Computed values

Q: What does LDA give for gallium substituting for germanium (site 1 of 7) in Ge7Sn5 in P3m1, trigonal (1 of 21 replaced)?
A: The calculated gap between the highest occupied and lowest unoccupied levels is 0.000 eV.

Task: estimate the HSE06+D3(BJ) result for a neutral rubidium self-interstitial in Br4RbSTa in C2, monoclinic (periodic cell with 28 atoms).
Answer: calculated width of the largest electronic gap close to EF 2.296 eV, calculated gap between the highest occupied and lowest unoccupied levels 0.375 eV, M_tot per cell 1 μB and maximum spin magnetic moment on a single atom 0.531 μB

Q: What does PBEsol give for a neutral sulfur self-interstitial in S2Sc3Si in Immm, orthorhombic (30 atoms per supercell, pure elements as reference)?
A: The formation enthalpy is 1.4 eV.

Q: What does HSE06 give for CdSn4Te5 in I4/m, tetragonal (remark: doubtful: it includes the strain energy of another functional's geometry)?
A: The E_form is -0.3 eV/atom.

Task: estimate the PBEsol result for LaO8Sr2Y in Cm, monoclinic.
Answer: calculated bandgap energy 0.0 eV

Task: estimate the WC result for LaPd4Sn2 in P42/mnm.
Answer: D(E) averaged from about 0.4 eV below to about 0.4 eV above EF 0.575 states/eV per atom

Task: estimate the PBEsol+D3 result for a two-dimensional (2D) nanosheet of BiSbSeTe2 in R-3m, rhombohedral (1 ML).
Answer: reciprocal of the direction-averaged inverse hole effective mass 0.262 m0

Q: What does GAM give for ZrRhSb in F-43m?
A: The shear modulus (VRH average) is 63.57 GPa, the Hill Young's modulus EH is 163.1 GPa, the elastic modulus C11 is 196.9 GPa, the elastic modulus C12 is 89.12 GPa, the elastic modulus C44 is 70.97 GPa and the polycrystalline Poisson's ratio ν (Hill average) is 0.283.

Task: estimate the HSE12s result for CoFeMn2Ni8 in P-31m, trigonal (remark: doubtful: the cell isn't fully relaxed).
Answer: D(E) averaged from about 0.4 eV below to about 0.4 eV above EF 0.323 states/eV per atom, near-EF spin polarization -25.14 % and maximum spin magnetic moment on a single atom 4.319 μB

Q: What does r²SCAN+D3(BJ) give for a neutral In vacancy (site 2 of 5) in La2CuIn7 in P4mm (30-atom cell)?
A: The D(E) averaged from about 0.4 eV below to about 0.4 eV above EF is 0.358 states/eV per atom.

Task: estimate the rVV10 result for a neutral tin antisite on the hafnium site in HfS2SnTe2 in P-3m1, trigonal (24 atoms per supercell, pure elements as reference).
Answer: formation enthalpy 2.8 eV

Task: estimate the PET-OMat-S (machine-learned potential) result for Co4FeNi2Pd in Pm, monoclinic.
Answer: average volume per atom 12 Å³ per atom

Q: What does MACE-MPA-0 (machine-learned potential) give for Y2ScCu3 in P4/mmm?
A: The bulk modulus K is 72 GPa.

Task: estimate the GAM result for Ca8MgZn5 in Amm2, orthorhombic.
Answer: D(E) averaged from about 0.4 eV below to about 0.4 eV above EF 0.697 states/eV per atom

Q: What does optB88-vdW give for a two-dimensional (2D) nanosheet of GaHgITe in P3m1, trigonal (1 ML)?
A: The reciprocal of the direction-averaged inverse hole effective mass is 3.236 m0.

Task: estimate the r2SCAN result for the Ru3W (100) surface in I4/mmm, tetragonal (9.5 Å thick).
Answer: D(E) averaged from about 0.2 eV below to about 0.2 eV above EF 0.922 states/eV per atom

Q: What does PBEsol give for a neutral Pt-on-Mg antisite in MgSc3Pt2 in Pmc21 (24-atom cell, from the pure elements)?
A: The formation enthalpy is -0.4 eV.

Q: What does PBEsol give for a (001) slab of BaCrO4 (barium chromate) in Cmcm, orthorhombic (4.0 Å thick)?
A: The E_vac − E_VBM is 6.7 eV.

Task: estimate the HSE06 result for the Co2Fe2Ni (100) surface in I4mm, tetragonal (4.9 Å thick) (remark: doubtful: the run may have ended in a false, metastable or unconverged electronic or spin state).
Answer: work function 4.2 eV

Q: What does PET-OMat-S (machine-learned potential) give for Cd2RuZn4 in I4/mmm, tetragonal?
A: The vt (polycrystal) is 2.315 km s⁻¹ and the Debye temperature from elastic constants is 296.9 K.

Task: estimate the rVV10 result for At3In in C2/m, monoclinic.
Answer: lowest zone-centre optic mode frequency (negative when imaginary) 23.63 cm-1

Task: estimate the PBEsol+SOC result for CoGe2RuY in I-4m2, tetragonal.
Answer: D(E) averaged from about 0.2 eV below to about 0.2 eV above EF 0.440 states/eV per atom

Q: What does HSE06 give for CoRu3Sc4 in I4/mmm, tetragonal?
A: The D(E) averaged from about 0.2 eV below to about 0.2 eV above EF is 0.488 states/eV per atom.

Q: What does CAM-B3LYP give for MgMnSe2 in P-4m2, tetragonal?
A: The maximum spin magnetic moment on a single atom is 4.483 μB.